Simulation summary

formula	space group	case	theory	remark	result
chalcopyrite CuInSe2	I-42d	(110) surface, 10.2 Å film	PET-OMat-S (machine-learned potential)	-	surface energy σ 0.32 J/m²
rhombohedral ScInO3 (scandium indium oxide)	No. 155	-	SevenNet-l3i5 (machine-learned potential)	-	mean atomic volume 12.6 Å3/atom
zinc-blende Si0.5Ge0.5	-	(110) surface plane, d_slab = 9.8 Å, hydrogen termination	HSEsol	-	EA 3.30 eV
YAlO3	R-3c	-	optB88-vdW	-	theoretical direct gap E_g,dir 5.183 eV
rhombohedral Sb2Se2Te	No. 160	two-dimensional structure, 2L	DFT (LDA)	doubtful	ionization potential (IP) 4.88 eV
orthorhombic Hf3O8 (hafnium oxide)	No. 65	(010) surface plane, d_slab = 16.8 Å	DFT-PBEsol	doubtful: it includes the strain energy of another functional's geometry	surface energy σ 0.78 J/m²
trigonal Be2BiI (beryllium bismuth iodide)	No. 156	(11-20) surface plane, d_slab = 8.2 Å	DFT-PBE	doubtful: the cells may differ in a second way, such as a distortion that only some of them made, so their differences needn't come from the stated change	theoretical direct gap E_g,dir 0.505 eV
TiHfCN	P4/mmm	neutral Ti vacancy, under -1% of biaxial strain in the (001) plane (on the ordered crystal's own axes), 32-atom cell	DFT-PBEsol	-	mean outward relaxation of the nearest neighbours around the defect 0.106 Å; maximum atomic displacement in the host lattice 0.158 Å
cubic Sn	No. 206	-	DFT-PBE	-	DOS within ~0.2 eV of E_F 0.308 states/eV per atom
SrSe	I4/mmm	under +3% of biaxial strain in the (001) plane	DFT-PBEsol	-	length of lattice vector a 4.512 Å; c 6.152 Å
trigonal Pt4O4SeS3	No. 156	two-dimensional structure, 2L	rVV10	-	energy of cleavage 1.07 J/m²
monoclinic ordered In0.75Ga0.25Te	No. 6	two-dimensional structure, layer number N = 1	HSE06@PBE	-	ionization potential (IP) 5.74 eV
rhombohedral TiNbRu4Al2 intermetallic	No. 166	(10-10) surface plane, d_slab = 3.8 Å	DFT-PBE	-	mean NN distance 2.467 Å; vertical distance between the film's topmost and bottommost nuclei 2.617 Å; smallest interatomic separation 2.242 Å
orthorhombic SnScSbTe4	No. 22	-	DFT-PBEsol	-	mean atomic volume 31.3 Å3/atom
rhombohedral Hf4WC5 (hafnium tungsten carbide)	No. 166	Ti_Hf (site 1 of 2), 1 of 12 replaced	DFT-r2SCAN	-	DOS within ~0.4 eV of E_F 0.173 states/eV per atom
Hf3Ge2	P4/mbm	Ti substituting for Hf (4-fold site), 1 in 18	MACE-MPA-0 (machine-learned potential)	-	substitution energy E_sub 0.07 eV